Relaxed structures from a DFT study of these cases:
- solid C3H9B3Cl9N3Si3 (SMILES Cl[Si](Cl)(Cl)CB1NB(C[Si](Cl)(Cl)Cl)NB(C[Si](Cl)(Cl)Cl)N1); molecular crystal
- gaseous C3H9B3Cl9N3Si3 (SMILES Cl[Si](Cl)(Cl)CB1NB(C[Si](Cl)(Cl)Cl)NB(C[Si](Cl)(Cl)Cl)N1)

They can include metastable forms, forms that only their symmetry keeps from distorting, and reference structures, such as a clean host or a free molecule. Many lattices were held, and may come from another functional.

The crystal (C3H9B3Cl9N3Si3), relaxed in rev-vdW-DF2 with the lattice free:
{"group": "R3c", "cell": {"a": 16.869, "c": 12.078}, "sites": [["B", "18b", 0.0032, 0.0879, 0.6958], ["C", "18b", 0.0067, 0.1837, 0.7017], ["Cl", "18b", 0.0308, 0.3546, 0.8523], ["Cl", "18b", 0.0956, 0.5332, 0.0849], ["Cl", "18b", 0.1942, 0.4351, 0.6072], ["H", "18b", 0.0659, 0.2374, 0.6558], ["H", "18b", 0.1468, 0.0057, 0.1965], ["H", "18b", 0.1531, 0.4308, 0.334], ["N", "18b", 0.0851, 0.0031, 0.1952], ["Si", "18b", 0.0182, 0.2262, 0.8447]]}

A free molecule (3 B, 3 C, 9 Cl, 9 H, 3 N and 3 Si atoms), relaxed in rev-vdW-DF2:
30
pbc="F F F"
H -1.316 1.539 -1.592
H 1.174 1.436 1.787
H -1.635 -1.62 1.155
H 0.111 3.774 -0.867
H 1.424 3.447 0.292
H -3.599 -1.233 -0.729
H -3.115 -0.159 -2.065
H 0.56 -0.309 3.821
H -0.29 -1.778 3.278
Cl 3.202 4.046 -2.373
Cl 2.995 0.859 -1.447
Cl 0.778 2.127 -3.579
Cl -3.144 -3.006 -3.652
Cl -0.141 -1.764 -2.945
Cl -1.646 -3.819 -0.804
Cl 2.613 -3.076 3.996
Cl 1.929 -2.74 0.76
Cl 3.476 -0.295 2.403
B 0.007 1.719 0.048
B -1.683 -0.119 -0.333
B -0.186 -0.181 1.7
N -1.06 1.119 -0.701
N 0.387 1.059 1.263
N -1.245 -0.717 0.896
C 0.789 2.99 -0.486
C -2.731 -0.834 -1.282
C 0.384 -0.968 2.952
Si 1.899 2.532 -1.899
Si -1.956 -2.283 -2.142
Si 2.019 -1.745 2.55

A free molecule (3 B, 3 C, 9 Cl, 9 H, 3 N and 3 Si atoms), relaxed in rev-vdW-DF2:
30
pbc="F F F"
H -1.241 -1.822 -1.335
H -1.728 1.508 1.176
H 1.487 -1.125 1.779
H -3.609 -0.419 -1.35
H -3.497 1.186 -0.585
H 1.455 -3.558 0.494
H 0.578 -3.54 -1.057
H -0.274 1.62 3.51
H 1.29 0.771 3.424
Cl -3.744 2.104 -3.704
Cl -0.721 2.378 -2.344
Cl -1.607 -0.429 -3.896
Cl 3.628 -3.773 -2.181
Cl 2.186 -0.794 -2.502
Cl 3.951 -1.511 0.226
Cl 2.361 3.85 3.43
Cl 2.502 2.269 0.508
Cl -0.206 4.016 1.332
B -1.709 -0.114 -0.18
B 0.225 -1.698 0.182
B -0.067 0.305 1.694
N -0.967 -1.298 -0.507
N -1.25 0.637 0.953
N 0.618 -0.893 1.303
C -2.911 0.393 -1.079
C 1.113 -2.906 -0.329
C 0.508 1.26 2.819
Si -2.282 1.09 -2.678
Si 2.644 -2.283 -1.168
Si 1.267 2.775 2.064
